Calculated properties

DFT (PBEsol) gives intermetallic Cr$_2$RhCo [Fm$\bar{3}$m] a ρ$_{calc}$ of 9.030 g/cm³, an average nearest-neighbor distance of 2.513 Å, an a-axis length of 5.804 Å and an average bond length from Cr to its 8 closest atoms of 2.513 Å. EAM (force field) predicts that intermetallic FePt$_2$Ni [P4/mmm] has an atomic volume of 13 Å³/atom. r²SCAN+rVV10 gives a nanosheet of lead dibromide (bilayer, parallel stacking, Br over Pb) an electron affinity χ of 4.2 eV. DFT (PBEsol) gives intermetallic PdCo$_4$ [C2/m] a ρ$_{calc}$ of 9.995 g/cm³, an average nearest-neighbor distance of 2.425 Å, an a-axis length of 8.368 Å, a unit-cell edge length b of 2.544 Å, a c of 6.193 Å and a conventional unit cell angle β of 120.4 deg. PET-OMAD-S (machine-learned potential) gives HfMoC$_2$ (hafnium molybdenum carbide) [P$\bar{3}$m1] a formation enthalpy of -0.2 eV atom⁻¹. DFT (PBE) gives BaSrMn2O6 [P-6m2] (1 + 1 superlattice) an atomic volume of 14 Å³/atom. PET-OMAD-S (machine-learned potential) predicts that Al2 As1 P1 [P4/mmm] (1/1 SL) has a formation enthalpy of -0.3 eV atom⁻¹. hybrid DFT (HSE06) gives CsSnBrI$_2$ perovskite [P4/mmm] a theoretical band gap of 0.7 eV. When CsSnBrI2 (phase not stated) is measured, the optical gap is 1.37 eV (Tauc plot).